DFT results

Crystal & Symmetry & Functional & Remark & Calculated energy gap [eV] \\
\hline
ErPtGa & Pnma & DFT (r2SCAN) & 4f levels left out & 0.00 \\